Calculated properties

Calculations on a surface O atom (bonded to 3 Zr, and to Hf of the adsorbate; 0.7 Å below the adsorbate-free surface's top heavy atom) beside intact adsorbed HfCp2Cl2 on surface-hydroxylated m-ZrO2(-111) (4.5 OH_br/nm²) (coverage 0.75 per nm²) with PBEsol ΔSCF on r2SCAN+rVV10 geometries (remark: its lab check passed, but had no case like this; partly dissociated, with a bond stretched by over 18%; at best metastable, as a reacted form is lower; a bond of the surface opens) yield a BE(O 1s) relative to E_vac of the surface prior to adsorption (single-line experimental calibration) of 534.74 eV and an EB(O 1s) − EB(substrate O 1s) of -0.09 eV. With LAK on r2SCAN geometries, we obtain for an O atom (bonded to 3 In; 2.81 Å from the defect) at an O vacancy holding one H (charge -1; as H on metal; the missing O was bonded to 3 In; nearest metals In at 2.0 Å, In at 2.1 Å, In at 2.3 Å, In at 3.1 Å and In at 3.3 Å) in amorphous InGaZnO_x (In/Ga/Zn molar ratio 4/1/1) (remark: such values missed their lab check; a learned potential made the glass; metals trap two of the electrons, and in HSE06 such forms are almost never as stable as charge +1; includes a lasting rearrangement of the glass) a ¹⁷O quadrupole coupling constant (C_Q) of 4.28 MHz. With HSE06-D3(BJ)//r2SCAN+rVV10, we obtain for the etch step (*Ge)2GeCl2 + H2O(g) → (*Ge)GeCl2(OH) + *GeH (H2O breaking the Ge-Ge back bond; once the site has reacted with 1 Cl2) on chlorine-passivated Ge(100)-2×1 surface with one chlorine atom on each dimer atom (1.28 nm² cell) (remark: not checked against measurements; includes the strain of a crowded layer) an energy change on adsorption of the intact reactant (negative if bound) of -0.36 eV and a reaction energy from separated reactants to product of -0.39 eV. With TASK, we obtain for V_O + S near the interface of o-Hf0.5Zr0.5O2(100) on amorphous SiO2 (0.7 Å into the orthorhombic Hf0.5Zr0.5O2 from interface 1) (remark: one site in one model; the same calculation in HSE06 missed its lab check) a trap level Et(+2/0) referenced to EV of orthorhombic Hf0.5Zr0.5O2 of 1.71 eV.